{"formula": "Ru2La3", "sg": "R-3c, rhombohedral", "case": "neutral Ar_{i}, 30-atom supercell, La-rich conditions", "xc": "DFT-PBEsol", "defect formation energy [eV]": 2.3}